First-principles data

C$_{2}$H$_{3}$AuClN (space group P2$_{1}$/m, no. 11), pressure: 0.5 GPa by optB88-vdW (remark: doubtful) -> effective mass of electrons 1.06 m_e
Tl$_{2}$PbCaSe$_{2}$Br$_{2}$ (space group R3m, no. 160), +3.6% [0001]/[11$\bar{2}$0] shear strain by r2SCAN+rVV10 (remark: doubtful) -> effective mass of electrons 0.52 m_e